Calculated properties

Formula & Method & Remark & Result \\
\hline
cubic PrH$_2$(110)/tetragonal BaSrTi$_2$O$_6$(100) [perovskite (110)] & r2SCAN+rVV10 with HSE06 band edges & this method failed a lab check: a barrier's change between two metals on one substrate; 4f levels left out & electron barrier 0.0345 eV; hole barrier 3.27 eV \\
face-centered cubic Al(110)/tetragonal SrAu$_2$O$_4$(110) & r2SCAN+rVV10 with HSE06 band edges & this method failed a lab check: a barrier's change between two metals on one substrate & electron barrier 1.16 eV; hole barrier 1.96 eV \\
Cu(111) on In2O3(110) (bixbyite structure) & r2SCAN+rVV10 with HSE06 band edges & - & electron barrier 0.00858 eV \\
cubic VH$_2$(110)/tetragonal KN$_3$(001) & r2SCAN+rVV10 with HSE06 band edges & this method failed a lab check: a barrier's change between two metals on one substrate & electron barrier 3.39 eV; hole barrier 2.13 eV \\
P42/mnm IrO2(101) on P42/n Ag4SiO4(110) & r2SCAN+rVV10 with HSE06 band edges & this method failed a lab check: a barrier's change between two metals on one substrate & electron barrier 0.476 eV; hole barrier 1.32 eV \\
Fm-3m Au(100) on P42/m PdS(100), fit 2 & r2SCAN+rVV10 with HSE06 band edges & this method failed a lab check: a barrier's change between two metals on one substrate & electron barrier -0.146 eV; hole barrier 1.03 eV \\
hexagonal NbN(10$\bar{1}$1)/palmierite-type Ba$_3$V$_2$O$_8$(0001), coincidence cell 3 & r2SCAN+rVV10 with HSE06 band edges & this method failed a lab check: a barrier's change between two metals on one substrate & electron barrier 0.309 eV; hole barrier 5.03 eV \\
orthorhombic NiSi(001)/trigonal Nd$_2$O$_2$S(0001) & r2SCAN+rVV10 with HSE06 band edges & this method failed a lab check: a barrier's change between two metals on one substrate; 4f levels left out & electron barrier 1.07 eV; hole barrier 2.82 eV \\